* a-HfO2 (6.7 OH/nm²), reaction tBuCOOH → O2CtBu* + H* (by O-H scission; tBuCOOH = pivalic acid), 1.19 nm² supercell, gas pressure 10 Pa: transition-state theory on HSE06-D3(BJ)//r2SCAN+rVV10 (remark: r2SCAN+rVV10 missed its lab check on sticking probabilities; a lower path may exist; an unconfirmed saddle; one patch of a glass that a learned potential made; other bonds change too; the product can fall back, so it assumes a further step that takes 1 s; with estimated vibrations) base-10 logarithm of the per-site net rate in s⁻¹ at 150 °C, assuming no competing reactions 0.9, base-10 logarithm of the per-site net rate in s⁻¹ at 250 °C, assuming no competing reactions 0.6, base-10 logarithm of the per-site net rate in s⁻¹ at 350 °C, assuming no competing reactions -0.8, base-10 logarithm of the per-site net rate in s⁻¹ at 450 °C, assuming no competing reactions -2.6
* a-SiO2 (4.1 OH/nm²), reaction O-[C4H12NSi]* + Ta(NMe2)5 → O-Ta(NMe2)4* + [C4H12NSi]NMe2 (Ta(NMe2)5 = pentakis(dimethylamido)tantalum) at a full inhibitor layer of bis(dimethylamino)dimethylsilane (bound by SiMe2(NMe2)2 + H* → SiC4H12N* + C2H7N; 2.1 per nm²), 1.45 nm² supercell, gas pressure 10 Pa: transition-state theory on rev-vdW-DF2//r2SCAN+rVV10 (remark: not checked against measurements; a higher saddle may lie on the way; an unconfirmed saddle; one patch of a glass that a learned potential made; the slab has a lower form; with estimated vibrations) base-10 logarithm of the per-site net rate in s⁻¹ at 150 °C, assuming no competing reactions -39.7, base-10 logarithm of the per-site net rate in s⁻¹ at 250 °C, assuming no competing reactions -33.2, base-10 logarithm of the per-site net rate in s⁻¹ at 350 °C, assuming no competing reactions -28.8
* a-Si3N4 with an areal density of 4.3 per nm² for NH2 and 4.3 per nm² for NH, reaction RuCpEt(CO)2 → Ru(C5H5)Et(CO)* + CO (RuCpEt(CO)2 = dicarbonyl(cyclopentadienyl)(ethyl)ruthenium), 1.16 nm² supercell, gas pressure 10 Pa: transition-state theory on optB88-vdW//r2SCAN+rVV10 (remark: r2SCAN+rVV10 missed its lab check on sticking probabilities; an approximate top, which may be no true saddle; its edge-sharing tetrahedra may be unusually reactive; one patch of a glass that a learned potential made; the slab has a lower form; with estimated vibrations) base-10 logarithm of the per-site net rate in s⁻¹ at 150 °C, assuming no competing reactions -15.1, base-10 logarithm of the per-site net rate in s⁻¹ at 250 °C, assuming no competing reactions -12.3, base-10 logarithm of the per-site net rate in s⁻¹ at 350 °C, assuming no competing reactions -10.4, base-10 logarithm of the per-site net rate in s⁻¹ at 450 °C, assuming no competing reactions -9.0
* hydroxylated monoclinic ZrO2(-111), with 4.5 bridging OH per nm², reaction O-[C3H9Si]* + Ru(EtCp)2 → O-Ru(EtCp)* + [C3H9Si]EtCp (Ru(EtCp)2 = bis(ethylcyclopentadienyl)ruthenium) at a full inhibitor layer of (dimethylamino)trimethylsilane (bound by SiMe3(NMe2) + H* → SiC3H9* + C2H7N; 3.0 per nm²), 1.33 nm² cell, gas at 10 Pa: transition-state theory on r2SCAN+rVV10 (remark: not checked against measurements; from a constrained structure, not a true saddle; the final products' energy is unknown; with estimated vibrations) base-10 logarithm of the per-site net rate in s⁻¹ at 150 °C, assuming no competing reactions -71.7, base-10 logarithm of the per-site net rate in s⁻¹ at 250 °C, assuming no competing reactions -58.4, base-10 logarithm of the per-site net rate in s⁻¹ at 350 °C, assuming no competing reactions -49.3
* bare (110) face of tungsten, reaction MoCl5 → MoCl4* + Cl* at a full inhibitor layer of trimethoxy(propyl)silane (bound by Si(nPr)(OMe)3 → SiC5H13O2* + CH2O* + ½ H2; 2.0 per nm²), 1.48 nm² supercell, gas pressure 10 Pa: transition-state theory on optB88-vdW//r2SCAN+rVV10 (remark: not checked against measurements; an unconfirmed saddle; the product can fall back, so it assumes a further step that takes 1 s; the reference layer relaxed to a lower form; with estimated vibrations) base-10 logarithm of the per-site net rate in s⁻¹ at 250 °C, assuming no competing reactions -5.7, base-10 logarithm of the per-site net rate in s⁻¹ at 400 °C, assuming no competing reactions -4.2, base-10 logarithm of the per-site net rate in s⁻¹ at 550 °C, assuming no competing reactions -3.5
* a-Al2O3 (7.2 OH/nm²), reaction O-H* + Hf(NMe2)4 → O-Hf(NMe2)3* + HNMe2 (Hf(NMe2)4 = tetrakis(dimethylamido)hafnium) at a full inhibitor layer of bis(dimethylamino)dimethylsilane (bound by SiMe2(NMe2)2 + H* → SiC4H12N* + C2H7N; 1.8 per nm²), 1.11 nm² supercell, gas pressure 10 Pa: transition-state theory on optB88-vdW//r2SCAN+rVV10 (remark: not checked against measurements; one patch of a glass that a learned potential made; the slab has a lower form; the top may be a constrained point on the way into the layer; with estimated vibrations) base-10 logarithm of the per-site net rate in s⁻¹ at 150 °C, assuming no competing reactions -1.6, base-10 logarithm of the per-site net rate in s⁻¹ at 250 °C, assuming no competing reactions -2.7, base-10 logarithm of the per-site net rate in s⁻¹ at 350 °C, assuming no competing reactions -3.4
* bare Mo(110), reaction MoO2Cl2 → MoO2Cl* + Cl* at a full inhibitor layer of N,N-dimethylaniline (bound by PhNMe2 → C8H10N* + ½ H2; 2.0 per nm²), less one molecule per cell,, 1.54 nm² cell, gas at 10 Pa: transition-state theory on r2SCAN+rVV10 (remark: not checked against measurements; a lower path may exist; from a constrained structure, not a true saddle; its electronic state is in doubt; the top may be a constrained point on the way into the layer; with estimated vibrations) base-10 logarithm of the per-site net rate in s⁻¹ at 250 °C, assuming no competing reactions -24.1, base-10 logarithm of the per-site net rate in s⁻¹ at 400 °C, assuming no competing reactions -15.6, base-10 logarithm of the per-site net rate in s⁻¹ at 550 °C, assuming no competing reactions -10.3
* bare Ru(0001), reaction [C2H3O2]* + HfCp2Cl2 → Cl* + [C2H3O2]Hf(C5H5)2Cl* (HfCp2Cl2 = dichlorobis(cyclopentadienyl)hafnium) at a full inhibitor layer of acetic acid (bound by AcOH → C2H3O2* + ½ H2; 7.6 per nm²), less one molecule per cell,, 1.57 nm² cell, gas at 10 Pa: transition-state theory on r2SCAN+rVV10 (remark: not checked against measurements; from a constrained structure, not a true saddle; with estimated vibrations) base-10 logarithm of the per-site net rate in s⁻¹ at 150 °C, assuming no competing reactions -18.5, base-10 logarithm of the per-site net rate in s⁻¹ at 250 °C, assuming no competing reactions -15.4, base-10 logarithm of the per-site net rate in s⁻¹ at 350 °C, assuming no competing reactions -13.3
* bare TiN(100), reaction Et2S → C2H5S* + C2H5* (Et2S = diethyl sulfide), 1.16 nm² cell, gas at 10 Pa: transition-state theory on optB88-vdW//r2SCAN+rVV10 (remark: r2SCAN+rVV10 missed its lab check on sticking probabilities; the product can fall back, so it assumes a further step that takes 1 s) base-10 logarithm of the per-site net rate in s⁻¹ at 150 °C, assuming no competing reactions 1.1, base-10 logarithm of the per-site net rate in s⁻¹ at 250 °C, assuming no competing reactions 1.2, base-10 logarithm of the per-site net rate in s⁻¹ at 350 °C, assuming no competing reactions -0.4, base-10 logarithm of the per-site net rate in s⁻¹ at 450 °C, assuming no competing reactions -2.0
* amorphous Ta2O5 with 4.7 OH per nm², reaction MoOCl4 → MoOCl3* + Cl* (with one of the surface's O pulled off it and onto the Mo), 1.27 nm² cell, gas at 10 Pa: transition-state theory on rev-vdW-DF2//r2SCAN+rVV10 (remark: this method missed its lab check on sticking probabilities; a lower path may exist; includes a surface proton's move; one patch of a glass that a learned potential made; other bonds change too; the product can fall back, so it assumes a further step that takes 1 s; the slab has a lower form; with estimated vibrations) base-10 logarithm of the per-site net rate in s⁻¹ at 150 °C, assuming no competing reactions 1.5, base-10 logarithm of the per-site net rate in s⁻¹ at 250 °C, assuming no competing reactions 0.5, base-10 logarithm of the per-site net rate in s⁻¹ at 350 °C, assuming no competing reactions -1.7, base-10 logarithm of the per-site net rate in s⁻¹ at 450 °C, assuming no competing reactions -3.5
* bare (111) face of copper, reaction BuPO3H2 → C4H10O3P* + H* (by C-H scission; BuPO3H2 = butylphosphonic acid), 1.48 nm² supercell, gas pressure 10 Pa: transition-state theory on optB88-vdW//r2SCAN+rVV10 (remark: r2SCAN+rVV10 missed its lab check on sticking probabilities; assumes that the H is carried off; with estimated vibrations) base-10 logarithm of the per-site net rate in s⁻¹ at 150 °C, assuming no competing reactions -6.4, base-10 logarithm of the per-site net rate in s⁻¹ at 250 °C, assuming no competing reactions -5.4, base-10 logarithm of the per-site net rate in s⁻¹ at 350 °C, assuming no competing reactions -4.7, base-10 logarithm of the per-site net rate in s⁻¹ at 450 °C, assuming no competing reactions -4.2